Computed values

DD-r2SCAN gives a N interstitial defect in ordered Hf0.5Zr0.5O2 [Pc] (total spin moment of 0 μB in the +3 charge state and 1 μB in the +2 charge state, with a metastable structure in the +3 charge state) (remark: such values missed their lab check) a relaxation energy (charge +3, from the geometry of charge +2) of 1.47 eV, a Huang Rhys factor (charge +3, from the geometry of charge +2) of 37, an effective phonon energy (charge +3, along the +3/+2 configuration coordinate) of 36 meV, a relaxation energy (charge +2, from the geometry of charge +3) of 1.46 eV, a Huang Rhys factor (charge +2, from the geometry of charge +3) of 32 and an effective phonon energy (charge +2, along the +3/+2 configuration coordinate) of 41 meV.
PBEsol on HSE06 geometries predicts that a Si-for-Ga substitution next to a Ca-for-Ga substitution in beta-Ga2O3 [C2/m] (charge +1, spin 1/2, on the Ga site with 4 O at a mean 1.84 Å and the Ga site with 6 O at a mean 2.00 Å, about C1 symmetry, nucleus: O with 2 Ga at 1.91 to 2.06 Å and 1 Ca at 2.32 Å, with the most spin) has an isotropic ¹⁷O hyperfine coupling a of -22.8 MHz, an axial ¹⁷O hyperfine coupling b (A∥ = a + 2b) of -77.2 MHz, a quadrupole coupling eQVzz/h of ¹⁷O of -7.17 MHz and a net spin on the atom (in its Voronoi cell) of 0.529 electrons.
DFT-r2SCAN gives a C-for-P substitution next to a C-for-P substitution in zinc-blende InP [F-43m] (charge +2, Cs symmetry, local vibrational mode: the highest of 5, mainly a stretch of C-C) a harmonic wavenumber of 1861 cm-1, a harmonic wavenumber (64-site cell, one k-point) of 1875 cm-1 and a harmonic wavenumber (¹³C in place of ¹²C at both of the defect's C) of 1788 cm-1.
PW6B95-D3(BJ)//ωB97X-D3(BJ) predicts that the gas-phase protolysis Ni(acac)2 + CH3CH(CH3)OH → Ni(CH3CH(CH3)O)(acac) + Hacac (Hacac: acetylacetone (enol), acac: acetylacetonate) (remark: the same calculation in ωB97M-V missed its lab check on transition metals' reaction enthalpies; a ground state's spin is unsure) has a reaction enthalpy at 298 K of 98.9 kJ/mol.
RPBE on rescaled r2SCAN geometries predicts that the complex of two titanium atoms replacing two aluminum atoms in RuAl [Pm-3m] (CsCl structure, 108-atom host supercell, relaxed distance 4.24 Å, ideal site distance 4.22 Å, 2 common host neighbors) (remark: not checked against measurements) has a binding energy (positive if they attract) of -0.030 eV.
PBEsol on rescaled r2SCAN geometries gives a freestanding 0.48-nm-thick (110)-oriented thin film of ScAl [Pm-3m] (2-atomic-layer-thick film) (remark: not checked against measurements) an excess energy over the bulk crystal (0 K) of 0.693 eV/atom and an excess energy per nominal surface area (0 K) of 1.40 J/m².
DFT-HSE06 gives a F interstitial defect next to a Zr-for-Si substitution in alpha-quartz SiO2 [P3221] (charge 0, spin 1/2, about C1 symmetry, nucleus: Si with 4 O at 1.61 Å, 3.32 Å from the atom with the most spin) a net spin on the atom (in its Voronoi cell) of -0.001 electrons.
PBEsol on HSE06 geometries predicts that a Ga dangling bond (backed by three N) with Si in place of the Ga (charge 0; 0.6 Å into the GaN from the interface at the Ga face (0001) of GaN; nearest its centre are Si at 0.0 Å, N at 1.9 Å and N at 1.9 Å) in a stack of SiO2/GaN stack with interfaces on the polar GaN faces (remark: atoms' shifts narrowly missed their lab check; one small model of the interface) has an initial-state N 1s binding-energy shift caused by the defect (mean over 3 atoms 1.9 Å from the defect's centre) of 0.23 eV, an initial-state Ga 2p binding-energy shift caused by the defect (mean over 2 atoms 3.1 Å from the defect's centre, the lower in value of 2 sorts there) of 0.13 eV, an initial-state Ga 2p binding-energy shift caused by the defect (mean over 2 atoms 3.1 Å from the defect's centre, the higher in value of 2 sorts there) of 0.17 eV, an initial-state O 1s binding-energy shift caused by the defect (one atom 3.2 Å from the defect's centre) of 0.15 eV, an initial-state Ga 2p binding-energy shift caused by the defect (one atom 3.2 Å from the defect's centre) of 0.14 eV and an initial-state Ga 2p binding-energy shift caused by the defect (one atom 3.3 Å from the defect's centre, the 3rd highest in value of 3 sorts there) of 0.02 eV.
r2SCAN on HSE06 geometries gives P on C's site next to vanadium (V, which isn't a vacancy) on Si's site in 4H-SiC [P63mc] (4H polytype, charge 0, spin 1, on the quasi-cubic site of C and the quasi-cubic site of Si, about C3v symmetry, nucleus: Si with 4 C at 1.84 to 1.90 Å, 3.17 Å from the atom with the most spin, mean of 6 alike) a net spin on the atom (in its Voronoi cell) of 0.007 electrons.
RPBE//rev-vdW-DF2 predicts that the reaction Sc(Me-amd)3* → Sc(CH3NC(CH3)NCH2)(Me-amd)2* + H* on Al/Sc-terminated Al3Sc(111) precovered with 10.3 Sc per nm² (2.03 nm² cell, Me-amd: N,N'-dimethylacetamidinate) (remark: the barrier may be too high, as the path starts above the reactants' lowest state; the surface itself rearranges) has an energy of the transition state relative to the gas-phase reactant of -1.78 eV.
rev-vdW-DF2 gives Rh(acac)(cod) adsorbed on Rh(211) precovered with 11.2 H per nm² (1.78 nm² cell, acac: acetylacetonate, cod: 1,5-cyclooctadiene) (remark: this method missed its lab check on clean surfaces) an adsorption energy (negative if bound) of -2.23 eV and a change in adsorption energy from the clean surface (positive if weaker) of 1.28 eV.
DFT-r2SCAN predicts that substitutional Cl on the Si site at the Si-terminated CoSi2(111)/Ru(0001) coincidence interface (on the Si site 1.0 Å from the interface, 1 solute atom per 0.86 nm², 7:13 surface cell match, 5.2° rotation, Ru strained by 2% and 2%) (remark: not checked against measurements; an idealized interface, with no sites tried inside the Ru) has a segregation energy from a substitutional site in bulk CoSi2 (negative if bound) of -0.43 eV.
PBEsol on r2SCAN geometries predicts that Ru diffusing by the vacancy mechanism in Ni2Si [Pnma] (Ni-substitutional, in a pair with V_Ni, axes chosen so that c > a > b) (remark: not checked against measurements) has a solute-vacancy binding energy (positive if they attract) of 0.13 eV.
PBEsol on r2SCAN geometries predicts that K migration by the vacancy mechanism in OsAl [Pm-3m] (on Os's site, paired with a vacancy of Os, rich limits set by the pure elements or spontaneous vacancies, ignoring other compounds) (remark: the same calculation in r2SCAN missed its lab check; an upper bound; diffusion in real samples may be far faster) has an activation energy of diffusion with equilibrium vacancies (Os-rich) of 3.92 eV and an activation energy of diffusion with equilibrium vacancies (Al-rich) of 3.21 eV.
PBEsol on HSE06 geometries gives an O vacancy with added 2 H (charge 0; 1.3 Å into the amorphous Al2O3 from the interface; nearest its centre are H at 0.8 Å, H at 1.2 Å and Al at 1.5 Å) in a stack of a-Al2O3/a-SiO2 stack (remark: atoms' shifts narrowly missed their lab check; one small model of the interface) an initial-state O 1s binding-energy shift caused by the defect (one atom 3.2 Å from the defect's centre, the higher in value of 2 sorts there) of 0.03 eV, an initial-state O 1s binding-energy shift caused by the defect (one atom 3.4 Å from the defect's centre) of 0.19 eV, an initial-state O 1s binding-energy shift caused by the defect (one atom 3.5 Å from the defect's centre, the lower in value of 2 sorts there) of 0.00 eV, an initial-state O 1s binding-energy shift caused by the defect (one atom 3.5 Å from the defect's centre, the higher in value of 2 sorts there) of 0.07 eV, an initial-state O 1s binding-energy shift caused by the defect (one atom 3.6 Å from the defect's centre) of -0.55 eV and an initial-state Al 2p binding-energy shift caused by the defect (one atom 3.8 Å from the defect's centre) of -0.26 eV.
optB88-vdW//rev-vdW-DF2 predicts that CO2 adsorbed on Ir(211) already carrying 5.5 O adatoms per square nanometre (cell cross-section 1.09 nm^2) (remark: the same calculation in rev-vdW-DF2 missed its lab check on clean surfaces; it binds differently on the clean surface) has a change in adsorption energy from the clean surface (positive if weaker) of 0.28 eV.
r2SCAN ΔSCF on r2SCAN+rVV10 geometries predicts that a surface N atom (bonded to 5 Ti, and to Si of the adsorbate; 0.1 Å above the adsorbate-free surface's top heavy atom) beside the adsorbed product of the step SiH3(NSi2H6) → SiH3* + NSi2H6* on TiN(100) (clean surface) (at a coverage of 0.86/nm²) (remark: its lab check passed, but had no case like this; the program warned about the relaxation's electronic state; the product may have lower forms) has a core-level N 1s binding energy (from the Fermi level, calibrated to one measured line) of 397.69 eV, a core-level N 1s binding-energy shift (relative to the substrate's own line) of 0.47 eV, an initial-state part of the N 1s shift (relative to the substrate's own line) of 0.14 eV and a final-state (screening) part of the N 1s shift (relative to the substrate's own line) of 0.33 eV.
HSE06 (partly with r2SCAN force constants) + T-matrix gives a Mo-for-Al substitution in α-Al2O3 [R-3c] (neutral defect with 3 unpaired electrons) (remark: not checked against measurements; leaves out scattering by the defect's spin or reorientation) a lowest resonant phonon-scattering frequency (sharp or broad, from the scattering phase shifts) of 5.8 THz.
LAK on r2SCAN geometries gives an O atom (bonded to 1 In, 1 Ga and 1 Zn; to 1 In, 1 Ga and 2 Zn without the defect; 2.93 Å from the defect) at an O vacancy with one H 2.8 Å away (charge -1; as H on metal; the missing O was bonded to 2 Ga and 2 Zn; the metals nearest to the vacant site are Ga at 1.5 Å, Ga at 1.6 Å, Zn at 2.5 Å, Zn at 2.8 Å and Ga at 3.6 Å) in amorphous InGaZnO4 of low density (5.24 g/cm³) (remark: such values missed their lab check; a learned potential made the glass; metals trap two of the electrons, and in HSE06 such forms are almost never as stable as charge +1) a quadrupole coupling C_Q of ¹⁷O of 4.03 MHz.
PBEsol on r2SCAN geometries gives Y migration by the vacancy mechanism in CuAl2 [I4/mcm] (on Al's site, paired with a vacancy of Al) (remark: not checked against measurements; an upper bound; activation energies built on it missed their lab check) a migration barrier (within the (110) plane) of 2.12 eV, a upper bound on the migration barrier (in all three dimensions) of 2.62 eV and a top of the highest hop in which the guest moves (above the lowest guest-vacancy pair) of 1.76 eV.
r2SCAN with semicore states gives an O atom (bonded to 3 In and 1 Zn at 2.10 to 2.24 Å) in amorphous InGaZnO_x (In/Ga/Zn molar ratio 2/1/2) (quenched sample no. 6, free of defects) (remark: such values missed their lab check; a learned potential made the glass) a quadrupole coupling C_Q of ¹⁷O of 2.18 MHz.
DFT-PBEsol predicts that randomly placed Ti atoms on Si sites in TiSi [Pnma] (3.1 per 100 lattice sites, or 6% of the Si sites, begun with parallel moments) (remark: relaxed without spin) has a typical distance from Si to the nearest Si of 2.39 Å, a typical distance from Si to the nearest Ti of 2.54 Å and a typical distance from Ti to the nearest Ti of 3.08 Å.
DFT-r2SCAN predicts that N on O's site near the interface of amorphous SiO2 on amorphous InGaZnO4 (0.8 Å into the amorphous InGaZnO4 from interface 1, at a site bonded to 1 Ga + 1 In + 1 Si) (remark: one site in one model; shallow levels aren't counted; includes a wider rearrangement of the stack; a more oxidized form may be more stable) has a stable charge with the Fermi level at the VBM of amorphous InGaZnO4 of 5 e and a stable charge with the Fermi level at the CBM of amorphous InGaZnO4 of -1 e.
DFT-HSE06 predicts that the O vacancy next to a Ti-for-Hf substitution in HfSiO4 [I41/amd] (charge -2, spin 1, about Cs symmetry, nucleus: Si with 4 O at 1.58 to 1.65 Å, 3.16 Å from the atom with the most spin) (remark: the isotropic part lacks core polarization) has an isotropic ²⁹Si hyperfine coupling a of -5.92 MHz and an axial ²⁹Si hyperfine coupling b (A∥ = a + 2b) of -0.48 MHz.
r2SCAN-D4/SMD//B3LYP-D4 gives the aqueous oxidation of the Si-Si bond of Si(SiH3)(SnH3)(OH)-SiH3 (a cluster model of SiGeSn) by H2O2 (3 further explicit waters, etchant at 1 mol/L, multistep oxidation) (remark: this method missed its lab check) a Gibbs energy of the reactant complex relative to the separated reactants (25 °C) of 17.0 kJ/mol, a Gibbs energy of the first transition state relative to the separated reactants (Si-O forms and H transfer, 25 °C) of 50.7 kJ/mol, a Gibbs energy of the intermediate relative to the separated reactants (adduct, 25 °C) of 52.1 kJ/mol, a Gibbs energy of the second transition state relative to the separated reactants (Si-O forms, Si-Si breaks, O-O breaks and 2 H transfers, 25 °C) of 58.4 kJ/mol and a Gibbs energy of the product complex relative to the separated reactants (25 °C) of -490.2 kJ/mol.
HISS predicts that a Ga vacancy near the interface of Al2O3 on In0.5Ga0.5As(110) (5.0 Å into the In0.5Ga0.5As from interface 1, the upper (110) face of In0.5Ga0.5As against Al2O3, at a site bonded to 4 As) (remark: one site in one model; includes a wider rearrangement of the stack; not converged with the cell's size; the same calculation in HSE06 missed its lab check) has an effective correlation energy U (charge -2) of 0.36 eV.
DFT-HSE06 gives a Re-for-Ga substitution in wurtzite GaN (charge +3, spin 1/2, about Cs symmetry, nucleus: Ga with 4 N at 1.92 to 2.08 Å, 3.28 Å from the atom with the most spin, mean of 2 alike) (remark: the isotropic part lacks core polarization) an isotropic ⁶⁹Ga hyperfine coupling a of 38.4 MHz and an axial ⁶⁹Ga hyperfine coupling b (A∥ = a + 2b) of 5.83 MHz.
DFT-r2SCAN gives an O atom (bonded to 3 In and 1 Zn; 2.78 Å from the defect) at an O vacancy with one H 3.5 Å away (charge -1; as H on metal; the missing O was bonded to 1 Ga and 3 Zn; the metals nearest to the vacant site are Zn at 1.5 Å, Ga at 1.7 Å, Zn at 2.0 Å, In at 3.3 Å and Ga at 3.5 Å) in amorphous InGaZnO_x (In/Ga/Zn molar ratio 3/2/1) (remark: not checked against measurements; a learned potential made the glass; metals trap two of the electrons, and in HSE06 such forms are almost never as stable as charge +1; without the cell's charged background, about 0.2 eV higher per unit of positive charge; with the core hole its sign may differ) an initial-state O 1s binding-energy shift (relative to its element's mean in the defect-free film) of -0.07 eV and an initial-state O 1s binding-energy shift (relative to the same atom without the defect) of 0.12 eV.
DFT-PBEsol predicts that the band of the in-plane vibration of H bonded to three Ru (the lower in wavenumber of 2 such; one mode per cell) at the reacting site after the step C5H5* → C5H4* + H* (earlier: Cp is adsorbed alone) on pristine Ru(0001) (supercell cross-section 1.0 nm²) (remark: not checked against measurements; the product may have lower forms) has an infrared intensity (per cell, field normal to the surface) of 0.1 km/mol.
r2SCAN+rVV10 predicts that the reaction Sb(CH3)3(g) → Sb(CH3)2* + CH3* (dissociative adsorption; Sb(CH3)2 goes to the As atom and CH3 to the Al atom) at two bonded surface atoms (bare Al and bare As) on clean (110) AlAs (slab area 1.36 nm² per cell) (remark: its k-points omit Γ, so the gap may be too wide) has a highest occupied level of the slab (before the step, relative to vacuum) of -5.82 eV and a lowest unoccupied level of the slab (before the step, relative to vacuum) of -3.97 eV.
DFT (LDA) gives N,F-codoped monoclinic Hf0.5Zr0.5O2 (P21/c) with N on 1.56% and F on 1.56% of anion sites (zero external stress, random alloy modelled by one Hf16Zr16O62NF SQS) (remark: not checked against measurements) a longest edge of the pseudocubic cell of 5.238 Å.
DFT-HSE06 gives a K-for-Nb substitution in trigonal LiNbO3 (remark: the host's gap is unsure) a transition level above valence band (-2/-4) of 2.31 eV and a transition level below conduction band (-2/-4) of 2.82 eV.